{"compound": "(101) face of α-cristobalite (SiO₂) bearing 4.9 silicon–hydrogen bonds per square nanometer", "system": "reaction Si-H* + HfCl4 → Si-Cl* + HfHCl3, 1.63 nm² periodic slab, gas held at 10 Pa", "method": "transition-state theory on r2SCAN+rVV10", "remark": "this method missed its lab check on sticking probabilities", "activation energy of the reaction from the adsorbed state, from the local Arrhenius slope at 250 °C [eV]": 1.01, "log10 A (s⁻¹), reaction from the adsorbed state, 250 °C": 11.7, "log10 of the rate constant from the adsorbed state in s⁻¹ at 250 °C": 2.0, "log kb (base 10, backward reaction, s⁻¹) at 250 °C": 10.8, "log10 of the reactive sticking probability at 250 °C": -11.6}
{"compound": "zinc-blende-type AlN alloyed with B and Lu at cation fractions of 8.33% and 8.33%, respectively", "system": "relaxed lattice parameters and positions (zero stress), one Al₄₀B₄Lu₄N₄₈ SQS, no configurational averaging", "method": "r2SCAN+rVV10", "CN_eff(Al)": 4.0, "average bond distance of Al to its bonded neighbors [Å]": 1.893, "CN_eff(Lu)": 4.0, "average bond distance of Lu to its bonded neighbors [Å]": 2.122, "CN_eff(B)": 3.8, "average bond distance of B to its bonded neighbors [Å]": 1.663}
{"compound": "gas-phase dissociative ionization e⁻ + MoMe → Mo⁺ + CH3 + 2 e⁻", "method": "PBE0-D3(BJ)//ωB97X-D3(BJ)", "remark": "not checked against measurements", "Eth (thermochemical, 0 K) [eV]": 9.24}
{"compound": "corundum (aluminium oxide)", "system": "point defect C_O, q = -1, 1 unpaired spin, defect density 1e20 cm⁻³, without phonon-carrier scattering", "method": "PBEsol (partly with r2SCAN force constants) + T-matrix and Boltzmann transport", "remark": "the same calculation in r2SCAN missed its lab check on dopants that give free carriers; the defect's scattering is probably a little low; leaves out scattering by the defect's spin or reorientation", "mean phonon relaxation rate due to defect scattering at 2 THz [ns⁻¹]": 0.13, "mean phonon relaxation rate due to defect scattering at 3 THz [ns⁻¹]": 0.68, "mean phonon relaxation rate due to defect scattering at 4 THz [ns⁻¹]": 2.3, "mean phonon relaxation rate due to defect scattering at 6 THz [ns⁻¹]": 27, "mean phonon relaxation rate due to defect scattering at 8 THz [ns⁻¹]": 71, "mean phonon relaxation rate due to defect scattering at 12 THz [ns⁻¹]": 94}
{"compound": "layer of O adatoms on the Si-terminated C49-TiSi₂(021) surface (a < c < b setting)", "system": "A = 1.36 nm²", "method": "optB88-vdW//rev-vdW-DF2", "remark": "not checked against measurements; lies above a mixture of thinner and denser layers in rev-vdW-DF2", "average formation energy per adsorbate at a coverage of 5.9 nm⁻², relative to gas-phase O₂ [eV]": -3.77, "average formation energy per adsorbate at a coverage of 7.4 nm⁻², relative to gas-phase O₂ [eV]": -3.72}
{"compound": "substitutional fluorine impurity (F_O) in low-density (5.24 g cm⁻³) amorphous InGaZnO₄", "system": "site: O, original coordination: 2 Ga (1.84, 1.84 Å) + 1 Zn (2.04 Å), Fermi level: CBM, reference states: ½F₂ and ½O₂", "method": "HISS", "remark": "a learned potential made the glass; not checked against measurements; one site in one model", "defect formation energy E^f[X^q] for q = +1 [eV]": -0.04}
{"compound": "hydrolytic Si–N scission by the acid H₃O⁺(aq) in a Si(NHSiH₃)(OH)₂-NHSiH₃ cluster representing silicon nitride", "system": "explicit solvation by 3 further H2O, 1 mol dm⁻³ etchant, by an associative mechanism", "method": "LC-ωPBE-D3(BJ)/SMD//B3LYP-D4", "remark": "this method missed its lab check; ωB97M-V's Si-N barriers are far below those from measured etch rates", "Gibbs energy of activation at 25 °C taken as the largest increase from the reactants or any preceding minimum [kJ/mol]": 44.9, "base-10 logarithm of the per-bond Eyring rate in s⁻¹ at 25 °C and an etchant concentration of 1 mol L⁻¹": 4.9}
{"compound": "gas-phase reaction Mg(tBu)2 → MgH(tBu) + Me2C=CH2", "method": "PBE0-D3(BJ)", "remark": "not checked against measurements", "ΔH‡ (298 K), one step [kJ/mol]": 126.2, "entropy of activation at 298 K and 1 bar (one step) [J/(mol K)]": 14}
{"compound": "bixbyite In2O3", "space_group": "Ia-3", "system": "Sr on In's site, S6-symmetric In site, charge -1", "method": "DFT-r2SCAN", "smallest eigenvalue of the on-site force-constant matrix of Sr [eV/Å²]": 5.8, "on-site force constant of Sr along the intermediate principal axis [eV/Å²]": 14.2, "maximum principal value of the onsite force-constant tensor Φii of the strontium atom [eV/Å²]": 14.2}
{"compound": "gas-phase reaction Hf(MeCp)2(CH3)2 + SiH3OH → Hf(OSiH3)(MeCp)2(CH3) + CH4", "system": "second reactant: a molecular model of a lone silanol, in its smallest model; surface modeled: silica", "method": "ωB97M-V//ωB97X-D3(BJ)", "Eckart tunnelling correction κ for the highest-energy TS at 100 °C": 1.1, "Eckart tunnelling correction κ for the highest-energy TS at 200 °C": 1.1, "Eckart tunnelling correction κ for the highest-energy TS at 300 °C": 1, "Eckart tunnelling correction κ for the highest-energy TS at 400 °C": 1}
{"compound": "InP (indium monophosphide)", "system": "point defect V_In, charge 0, spin 1/2, about Cs symmetry, nucleus: P with 4 In at 2.54 to 2.62 Å, 6.15 Å from the atom with the most spin, mean of 2 alike", "method": "DFT-HSE06", "remark": "a lower, rearranged state exists; the state is in doubt", "atomic spin population (Voronoi partitioning) [electrons]": 0.035, "spin-up minus spin-down s occupation in the atom's PAW sphere [electrons]": 0.007, "p contribution to the site's PAW-sphere spin magnetisation [electrons]": 0.014, "d-projected spin magnetization within the atom's PAW sphere [electrons]": 0.001}
{"compound": "the aqueous cleavage of the Hf-N bond of Hf(NH2)3-NHHf(NH2)3 (a cluster model of a nitrogen-rich nitride of Hf) by HCl", "system": "3 further explicit waters, etchant at 1 mol/L, its parts already together, a path on which the metal first binds the new group", "method": "ωB97M-V/C-PCM//B3LYP-D4", "remark": "this method missed its lab check; includes the metal's uptake of water; the metal may hold too few waters; forms with a further bridge, which can be much lower, were left out", "free energy of the pre-reaction complex with respect to the isolated reactants at 25 °C [kJ/mol]": -411.8, "G_rel of the intermediate after coordination of a new non-water ligand to the metal and before bond cleavage (25 °C, reference: separated reactants) [kJ/mol]": -450.6, "free energy of the product complex with respect to the isolated reactants at 25 °C [kJ/mol]": -392.1}
{"compound": "SiCl₂I adsorbed on the (110) facet of tetragonal-phase MoSi₂ terminated by molybdenum and silicon", "method": "rev-vdW-DF2", "remark": "this method missed its lab check", "formation energy relative to HCl(g), SiH₄(g), HI(g) and H₂(g) [eV]": -4.48}
{"compound": "gaseous BF(OH)2", "system": "name: fluorodihydroxyborane", "method": "ωB97M-V without VV10//ωB97X-D3(BJ)", "dipole moment [D]": 1.86}
{"compound": "process e⁻ + Bi(SH)₃ → Bi(SH)₂⁻ + SH (DEA, gas phase)", "method": "r2SCAN-D4//ωB97X-D3(BJ)", "remark": "not checked against measurements", "Eth (thermochemical, 0 K) [eV]": 0.40}
{"compound": "tetragonal P42/nmc Hf₀.₅Zr₀.₅O₂ with Ge substituting 6.25% of the cations", "system": "epitaxial constraint: polar phase (001), biaxial strain 0%, orientation of lowest energy for this phase, 1 SQS, Hf₁₅Zr₁₅Ge₂O₆₄", "method": "HSE06 on r2SCAN+rVV10 geometries", "remark": "not checked against measurements; the tetragonal cell is distorted, and is tetragonal only on average", "computed bandgap (counting any defect levels) [eV]": 6.01}
{"compound": "Co segregant at the N-terminated Cu(111)/WC-type TaN(0001) coincidence interface", "system": "optimal segregation site, A = 0.66 nm² per solute, coincidence lattice of 4:3 surface meshes, azimuthal rotation 30°, TaN strained by -0.6% and -0.6%", "method": "DFT-r2SCAN", "remark": "an idealized interface, with no sites tried inside the TaN", "nearest N neighbor distance of the Co solute [Å]": 2.00, "nearest Cu neighbor distance of the Co solute [Å]": 2.53, "Bader partial charge of the Co impurity atom [e]": 0.59, "μ_Hirshfeld(Co solute) [μ_B]": 1.85, "Voronoi cell volume of the Co solute [Å^3]": 10.7}
{"compound": "CClBr → CCl + Br (gas phase)", "method": "PBE0-D3(BJ)//ωB97X-D3(BJ)", "remark": "not checked against measurements", "bond dissociation energy (BDE) at 0 K [eV]": 2.68}
{"compound": "loss of NH₃ from Co(CO)₂(NO)(NH₃) to give Co(CO)₂(NO) in the gas phase", "method": "r2SCAN-D4//ωB97X-D3(BJ)", "remark": "not checked against measurements", "bond dissociation energy (BDE) at 0 K [eV]": 1.11}
{"compound": "HF-induced splitting of In(OH)₂(H₂O)-PH₂ (InP model cluster) at its In–P bond under aqueous conditions", "system": "no further explicit waters, etchant at 1 mol/L, a path on which the metal first binds the new group", "method": "ωB97M-V/SMD//B3LYP-D4", "remark": "this method missed its lab check; includes the metal's uptake of water; the metal may hold too few waters", "free energy of the pre-reaction complex with respect to the isolated reactants at 25 °C [kJ/mol]": -27.5, "Gibbs energy of the first transition state relative to the separated reactants (2 H transfers, 25 °C) [kJ/mol]": 60.7, "Gibbs energy of the first intermediate relative to the separated reactants (with the bond whole and no new group other than water on the metal, 25 °C) [kJ/mol]": 21.7, "ΔG(separated reactants → TS2) for In–F bond formation with transfer of H at 25 °C [kJ/mol]": 44.2, "relative free energy of the bond-intact second intermediate bearing a new non-aqua ligand on the metal (25 °C, sum of isolated reactants set to zero) [kJ/mol]": -8.0, "G(TS3, In-P breaking) − ΣG(isolated reactants) at 25 °C [kJ/mol]": 8.5}
{"compound": "C₂H₂* dissociation to 2 CH* on Ir(111) pre-covered with 23.3 B atoms/nm²", "system": "A = 1.03 nm²", "method": "optB88-vdW//rev-vdW-DF2", "remark": "the same calculation in rev-vdW-DF2 missed its lab check on clean surfaces' barriers; the surface itself rearranges; the layer rearranges into a higher form than its reference, and a lower one may exist; the saddle has no imaginary mode on a rigid slab; the search may have missed a lower arrangement of the layer", "barrier height from the adsorbed reactant to the transition state [eV]": 1.32}
{"compound": "the gas-phase dissociative ionization e⁻ + 2-C5F8 → CF3CCCF2⁺ + CF3 + 2 e⁻", "system": "parent molecule: octafluoro-2-pentyne", "method": "r2SCAN-D4//ωB97X-D3(BJ)", "Eth (thermochemical, 0 K) [eV]": 11.79}
{"compound": "gaseous NMe2Pr", "system": "name: N,N-dimethylpropylamine", "method": "CCSD(T)//ωB97X-D3(BJ)", "VIE [eV]": 8.36, "adiabatic ionization potential [eV]": 7.63}
{"compound": "single-layer MoS₂ with an amorphous HfO₂ overlayer", "system": "O atom (bonded to 2 Hf at 1.89 to 2.07 Å with an angle of 144°; 0.0 Å from the defect's centre; 2.0 Å into the amorphous HfO2 from the interface) at an O dangling bond (backed by one Hf) (charge -1; 2.0 Å into the amorphous HfO2 from the interface) in a stack", "method": "PBEsol ΔSCF on HSE06+D3(BJ) geometries", "remark": "atoms' shifts narrowly missed their lab check; one small model of the interface", "O 1s core-level shift relative to the same atom in the defect-free structure [eV]": -1.36, "initial-state part of the defect-induced O 1s BE shift (same atom, with vs. without the defect) [eV]": -0.71, "final-state relaxation contribution to the O 1s BE shift vs. the same atom with no defect [eV]": -0.65}